Simulation summary

In experiments on Ti (phase not stated), the mean surface energy is 1.7 J/m² (high temperature, printed temperature unit doubtful). With rev-vdW-DF2, we obtain for the (10-10) face of omega-Ti (t<sub>film</sub> = 10.6 Å) (remark: doubtful: it includes the strain energy of another functional's geometry) a surface energy of 2.57 J/m2. With RPBE, we obtain for the (110) surface of WSiO4 (I41md) (8.7 Å film) (remark: doubtful: it includes the strain energy of another functional's geometry) a surface energy of -0.05 J/m2. With DFT (LDA), we obtain for the (10-10) face of ZrN (P6<sub>3</sub>/mmc) (t<sub>film</sub> = 10.9 Å) a surface energy of 2.58 J/m2. Calculations on the (11-20) face of Sc<sub>2</sub>Al (P6<sub>3</sub>/mmc) (t<sub>film</sub> = 4.9 Å) with LDA (VWN) (remark: doubtful: it includes the strain energy of another functional's geometry) yield a surface energy of 1.38 J/m2. Calculations on the (100) face of RuB<sub>2</sub> (Pmmn) (t<sub>film</sub> = 5.7 Å) with MACE-MPA-0 (machine-learned potential) yield a surface energy of 2.34 J/m2. Calculations on the (001) face of rutile MoO<sub>2</sub> (t<sub>film</sub> = 4.0 Å) with DFT-r2SCAN yield a surface energy of 1.67 J/m2. With CHGNet 0.3.0 (machine-learned potential), we obtain for the (001) face of α-PbF<sub>2</sub> (t<sub>film</sub> = 11.5 Å) a surface energy of 0.16 J/m2. With PET-MAD-S 1.6 (machine-learned potential), we obtain for the (10-10) surface of La2Pd4CdPb (P-3m1) (12.1 Å film) a surface energy of 1.29 J/m2. Calculations on the (010) face of AlGaAs<sub>2</sub> (Cm) (t<sub>film</sub> = 4.0 Å) with PET-MAD-S 1.6+D3(BJ) (machine-learned potential) yield a surface energy of 0.73 J/m2. Calculations on the (0001) surface of Te (P3121) (6.0 Å film) with DFT-PBE (remark: doubtful: it includes the strain energy of another functional's geometry) yield a surface energy of 0.19 J/m2. With DFT-PBEsol, we obtain for the (110) face of RhPtAl<sub>2</sub> (P4/mmm) (t<sub>film</sub> = 8.8 Å) (remark: doubtful: it includes the strain energy of another functional's geometry) a surface energy of 1.40 J/m2. With r2SCAN+rVV10, we obtain for the (010) face of WMoGeSi<sub>3</sub> (Amm2) (t<sub>film</sub> = 6.8 Å) (remark: doubtful: it includes the strain energy of another functional's geometry) a surface energy of 2.49 J/m2. Calculations on the (001) face of rock-salt TiN (t<sub>film</sub> = 6.4 Å) with PW91 (remark: doubtful: it includes the strain energy of another functional's geometry) yield a surface energy of 1.26 J/m2. With DFT (LDA), we obtain for the (11-20) surface of ZnSiN2 (P3m1) (6.1 Å film) a surface energy of 1.65 J/m2. With DFT-PBE, we obtain for the (100) face of InGaS<sub>2</sub> (Pmn2<sub>1</sub>) (t<sub>film</sub> = 5.7 Å) (remark: doubtful: it includes the strain energy of another functional's geometry) a surface energy of 0.61 J/m2. Calculations on the (11-20) surface of K4ZnAs2 (R-3m) (8.5 Å film) with PBEsol+D3(BJ) (remark: doubtful: it includes the strain energy of another functional's geometry) yield a surface energy of 0.54 J/m2. Calculations on the (110) face of beta-Y<sub>2</sub>Si<sub>2</sub>O<sub>7</sub> (t<sub>film</sub> = 5.4 Å) with DFT-PBEsol (remark: doubtful: it includes the strain energy of another functional's geometry) yield a surface energy of 1.15 J/m2. With DFT-PBE, we obtain for the (11-20) face of GaAlSb<sub>2</sub> (R3m) (t<sub>film</sub> = 8.8 Å) a surface energy of 0.49 J/m2. With PET-OMAD-S (machine-learned potential), we obtain for the (100) face of Au<sub>3</sub>CuSn<sub>4</sub> (C2/m) (t<sub>film</sub> = 5.4 Å) a surface energy of 0.97 J/m2. With DFT-PBEsol, we obtain for the (110) surface of rutile SnO2 (P42/mnm) (13.5 Å film) a surface energy of 1.15 J/m2. With WC, we obtain for the (010) face of SnPbSTe (Cm) (t<sub>film</sub> = 8.8 Å) (remark: doubtful: it includes the strain energy of another functional's geometry) a surface energy of 0.31 J/m2. Calculations on the (101) face of PtAu (P4/mmm) (t<sub>film</sub> = 6.4 Å) with PET-OMat-S (machine-learned potential) yield a surface energy of 1.29 J/m2. Calculations on the (010) surface of NbVO5 (Cm) (3.7 Å film) with DFT-PBEsol yield a surface energy of 0.51 J/m2. With DFT-PBEsol, we obtain for the (110) face of rock-salt ScN (Fm-3m) (t<sub>film</sub> = 4.7 Å) a surface energy of 3.27 J/m2. Calculations on the (001) surface of CoCu (Pmmn) (10.0 Å film) with PET-OMat-S (machine-learned potential) yield a surface energy of 1.80 J/m2. With r2SCAN+D3(BJ)-ATM, we obtain for the (001) face of FeSi-type RuSi (t<sub>film</sub> = 11.8 Å) a surface energy of 2.55 J/m2. With PET-OMat-S (machine-learned potential), we obtain for the (111) face of AuCu3-type ScIn<sub>3</sub> (t<sub>film</sub> = 12.9 Å) a surface energy of 0.49 J/m2. Calculations on the (001) face of ZrTiO<sub>4</sub> (P2/c) (t<sub>film</sub> = 5.1 Å) with rigid-ion Morse (force field) yield a surface energy of 1.44 J/m2. Calculations on the (100) face of CsCuCl<sub>2</sub>Br (Cmcm) (t<sub>film</sub> = 14.5 Å) with DFT-r2SCAN (remark: doubtful: it includes the strain energy of another functional's geometry) yield a surface energy of 0.15 J/m2. Calculations on the (11-20) face of CdZnTe<sub>2</sub> (R3m) (t<sub>film</sub> = 6.6 Å) with PBEsol+D3(BJ) (remark: doubtful: it includes the strain energy of another functional's geometry) yield a surface energy of 0.56 J/m2. With DFT-PBEsol, we obtain for the (010) surface of MgZnO2 (C2/m) (7.5 Å film) a surface energy of 1.94 J/m2. Calculations on the (10-11) face of corundum-type In<sub>2</sub>O<sub>3</sub> (t<sub>film</sub> = 9.2 Å) with DFT-PBE yield a surface energy of 1.32 J/m2.